P63/mmc InSe(0001) on P21/m V2O5(001)
functional: r²SCAN+rVV10 with HSE06 band edges
valence band offset ΔEv (positive if lower in V2O5): 2.34 eV
conduction band offset ΔEc (positive if lower in V2O5): 0.629 eV

F-43m CdTe (110)/P63/mmc InGaO3 (10-12) junction
functional: r²SCAN+rVV10 with HSE06 band edges
valence band offset ΔEv (positive if lower in InGaO3): 3.00 eV
conduction band offset ΔEc (positive if lower in InGaO3): 0.990 eV

P-3m1 PtS2 (0001)/P63/mmc InSe (0001) junction
functional: r²SCAN+rVV10 with HSE06 band edges
valence band offset ΔEv (positive if lower in InSe): -0.187 eV
conduction band offset ΔEc (positive if lower in InSe): -0.109 eV

Fm-3m CaF2 (110)/F-43m GaAs (110) junction
functional: r²SCAN+rVV10 with HSE06 band edges
valence band offset ΔEv (positive if lower in GaAs): -5.63 eV
conduction band offset ΔEc (positive if lower in GaAs): 2.55 eV

Fm-3m NaCl (100)/P4/mmm K2PdCl4 (111) junction
functional: r²SCAN+rVV10 with HSE06 band edges
valence band offset ΔEv (positive if lower in K2PdCl4): -0.528 eV
conduction band offset ΔEc (positive if lower in K2PdCl4): 3.11 eV

Fm-3m NaBr(110) on Pmc21 AlInN2(100) [wurtzite (11-20)]
functional: r²SCAN+rVV10 with HSE06 band edges
valence band offset ΔEv (positive if lower in AlInN2): -1.73 eV
conduction band offset ΔEc (positive if lower in AlInN2): 1.09 eV

R-3c AlF3 (01-12)/R-3 BaSnF6 (01-12) junction, lattice match 2
functional: r²SCAN+rVV10 with HSE06 band edges
valence band offset ΔEv (positive if lower in BaSnF6): -0.0815 eV
conduction band offset ΔEc (positive if lower in BaSnF6): 2.91 eV

Fm-3m CaF2 (110)/Pnma SrV2O6 (101) junction, lattice match 2
functional: r²SCAN+rVV10 with HSE06 band edges
valence band offset ΔEv (positive if lower in SrV2O6): -2.41 eV
conduction band offset ΔEc (positive if lower in SrV2O6): 2.88 eV

Fd-3m Ge(110) on I4/mmm Bi2O2Se(103)
functional: r²SCAN+rVV10 with HSE06 band edges
valence band offset ΔEv (positive if lower in Bi2O2Se): 0.960 eV
conduction band offset ΔEc (positive if lower in Bi2O2Se): 0.683 eV

Fm-3m Mg2Ge(111) on I4/mmm CaO2(001)
functional: r²SCAN+rVV10 with HSE06 band edges
valence band offset ΔEv (positive if lower in CaO2): 3.52 eV
conduction band offset ΔEc (positive if lower in CaO2): -1.17 eV

F-43m GaAs (110)/Pnnm RuSb2 (010) junction, lattice match 2
functional: r²SCAN+rVV10 with HSE06 band edges
valence band offset ΔEv (positive if lower in RuSb2): 0.243 eV
conduction band offset ΔEc (positive if lower in RuSb2): 1.03 eV

Fm-3m KF (100)/F-43m AlAs (100) junction
functional: r²SCAN+rVV10 with HSE06 band edges
valence band offset ΔEv (positive if lower in AlAs): -3.73 eV
conduction band offset ΔEc (positive if lower in AlAs): 2.69 eV